IrRuNbMg in No. 216 was studied in r²SCAN, where its avg. Bader vol. (Mg) equals 4.8 Å^3, its avg. Bader vol. (Nb) equals 12.6 Å^3, its avg. Bader vol. (Ru) equals 19.8 Å^3 and its avg. Bader vol. (Ir) equals 23.7 Å^3.
Within r²SCAN, Cu$_3$PdMg$_4$ in No. 123 is found to have an avg. Bader vol. (Mg) of 5.8 Å^3, an avg. Bader vol. (Pd) of 28.7 Å^3 and an avg. Bader vol. (Cu) of 23.7 Å^3.
Within r²SCAN, Pt$_5$Pd$_2$Sb in No. 55 is found to have an avg. Bader vol. (Pd) of 14.2 Å^3, an avg. Bader vol. (Pt) of 16.5 Å^3 and an avg. Bader vol. (Sb) of 15.0 Å^3.
Within r²SCAN, Ga$_2$Pd$_6$Mn in No. 12 is found to have an avg. Bader vol. (Mn) of 10.6 Å^3, an avg. Bader vol. (Pd) of 16.2 Å^3 and an avg. Bader vol. (Ga) of 12.2 Å^3.
Fe$_4$MoV$_5$ in No. 123 was studied in r²SCAN, where its avg. Bader vol. (V) equals 10.8 Å^3, its avg. Bader vol. (Mo) equals 17.2 Å^3 and its avg. Bader vol. (Fe) equals 14.9 Å^3.
Within r²SCAN, YScRuPt in P4mm is found to have an avg. Bader vol. (Y) of 14.0 Å^3, an avg. Bader vol. (Sc) of 10.2 Å^3, an avg. Bader vol. (Ru) of 24.1 Å^3 and an avg. Bader vol. (Pt) of 25.9 Å^3.
Ca$_{10}$As$_6$O$_{24}$Se in No. 147 was studied in r²SCAN, where its avg. Bader vol. (Ca) equals 12.4 Å^3, its avg. Bader vol. (As) equals 7.5 Å^3, its avg. Bader vol. (O) equals 15.2 Å^3 and its avg. Bader vol. (Se) equals 40.3 Å^3.
Within r²SCAN+U, RbSrMoF6 in Imma is found to have an avg. Bader vol. (Rb) of 28.5 Å^3, an avg. Bader vol. (Sr) of 16.7 Å^3, an avg. Bader vol. (Mo) of 13.4 Å^3 and an avg. Bader vol. (F) of 16.6 Å^3.
C$_{12}$H$_{33}$F$_{12}$N$_6$NaO$_{12}$Si$_2$ in No. 2 was studied in r²SCAN+rVV10, where its avg. Bader vol. (F) equals 14.0 Å^3.
Within r²SCAN, Np2Se5 in P42/nmc is found to have an avg. Bader vol. (Np) of 19.9 Å^3 and an avg. Bader vol. (Se) of 25.0 Å^3.
Within r²SCAN, Sn$_4$Pd$_3$MgLa$_2$ in No. 115 is found to have an avg. Bader vol. (La) of 24.0 Å^3, an avg. Bader vol. (Mg) of 6.8 Å^3, an avg. Bader vol. (Pd) of 24.0 Å^3 and an avg. Bader vol. (Sn) of 26.7 Å^3.
ZnSc$_2$As in No. 38 was studied in r²SCAN, where its avg. Bader vol. (Sc) equals 12.4 Å^3, its avg. Bader vol. (Zn) equals 23.5 Å^3 and its avg. Bader vol. (As) equals 27.7 Å^3.
IrRhFe$_6$ in No. 123 was studied in r²SCAN, where its avg. Bader vol. (Fe) equals 10.9 Å^3, its avg. Bader vol. (Rh) equals 16.8 Å^3 and its avg. Bader vol. (Ir) equals 19.0 Å^3.
Pt$_3$Ni$_2$Ti$_4$ in No. 12 was studied in r²SCAN, where its avg. Bader vol. (Ti) equals 9.7 Å^3, its avg. Bader vol. (Ni) equals 13.9 Å^3 and its avg. Bader vol. (Pt) equals 21.1 Å^3.
ZnFe$_3$P$_4$O$_{14}$ in No. 14 was studied in r²SCAN+U, where its avg. Bader vol. (Zn) equals 10.2 Å^3, its avg. Bader vol. (Fe) equals 9.7 Å^3, its avg. Bader vol. (P) equals 2.8 Å^3 and its avg. Bader vol. (O) equals 13.4 Å^3.
Al$_6$Sr$_4$O$_{12}$Se in No. 217 was studied in r²SCAN, where its avg. Bader vol. (Sr) equals 20.0 Å^3, its avg. Bader vol. (Al) equals 3.5 Å^3, its avg. Bader vol. (O) equals 20.1 Å^3 and its avg. Bader vol. (Se) equals 61.8 Å^3.
CoPd2Al2 in Cmmm was studied in r²SCAN, where its avg. Bader vol. (Co) equals 18.0 Å^3, its avg. Bader vol. (Pd) equals 19.8 Å^3 and its avg. Bader vol. (Al) equals 5.2 Å^3.
Zn$_4$Pt$_{15}$Mg in No. 123 was studied in r²SCAN, where its avg. Bader vol. (Mg) equals 4.9 Å^3, its avg. Bader vol. (Pt) equals 16.9 Å^3 and its avg. Bader vol. (Zn) equals 9.7 Å^3.
Within r²SCAN, Nd2MgNi2 in P4/mbm is found to have an avg. Bader vol. (Nd) of 22.3 Å^3, an avg. Bader vol. (Mg) of 13.9 Å^3 and an avg. Bader vol. (Ni) of 24.9 Å^3.
Within r²SCAN, Al$_2$AgNi in No. 123 is found to have an avg. Bader vol. (Ni) of 19.3 Å^3, an avg. Bader vol. (Ag) of 20.1 Å^3 and an avg. Bader vol. (Al) of 8.1 Å^3.
Zn$_2$Ir$_2$NiCoTa$_2$ in No. 115 was studied in r²SCAN, where its avg. Bader vol. (Ta) equals 12.7 Å^3, its avg. Bader vol. (Co) equals 12.3 Å^3, its avg. Bader vol. (Ni) equals 12.5 Å^3, its avg. Bader vol. (Ir) equals 20.3 Å^3 and its avg. Bader vol. (Zn) equals 11.0 Å^3.
Sr2Mg4Zn3Al in P-4m2 was studied in r²SCAN, where its avg. Bader vol. (Sr) equals 21.8 Å^3, its avg. Bader vol. (Mg) equals 10.7 Å^3, its avg. Bader vol. (Zn) equals 40.6 Å^3 and its avg. Bader vol. (Al) equals 37.4 Å^3.
ThIn in Pbcm was studied in r²SCAN, where its avg. Bader vol. (Th) equals 28.5 Å^3 and its avg. Bader vol. (In) equals 30.5 Å^3.
Fr2LiAmBr6 in Fm-3m was studied in r²SCAN+rVV10, where its avg. Bader vol. (Fr) equals 43.0 Å^3, its avg. Bader vol. (Li) equals 3.9 Å^3, its avg. Bader vol. (Am) equals 20.3 Å^3 and its avg. Bader vol. (Br) equals 39.0 Å^3.